Computed values

When Na2SCl4IBr (#79) is calculated with LDA, the theoretical minimum direct band gap is 1.706 eV.

We ran HSE06 on Ga3Al2AsSb4 (Imm2) (+1.5% uniaxial strain along [010]) and found that its theoretical minimum direct band gap is 0.895 eV, its energy relative to the unstrained structure is 1.764 meV atom⁻¹ and its uniaxial stress σ (positive in tension) is 1.344 GPa.